Calculated properties

Formula; Case; Method; Remark; Change in oxygen K-edge X-ray absorption onset energy from that of the same atom without the defect [eV]; E_centroid(with defect) − E_centroid(without defect) for the same atom's O K-edge absorption [eV]
InGaZnO₄ quenched into the amorphous state at 270 K ps⁻¹; "O atom (neighbours Zn at 1.88 Å (which has 4 O), Zn at 1.92 Å (4 O), Zn at 1.98 Å (4 O), Zn at 2.14 Å (5 O); 3.51 Å from the defect) at an O vacancy (charge 0; the missing O was bonded to 1 In, 1 Ga and 2 Zn; nearest metals Zn at 1.7 Å, Zn at 1.7 Å, Ga at 1.7 Å, In at 2.4 Å and In at 3.4 Å)"; r2SCAN with half a core hole; "such values missed their lab check; a learned potential made the glass; includes a lasting rearrangement of the glass"; -0.30; 0.12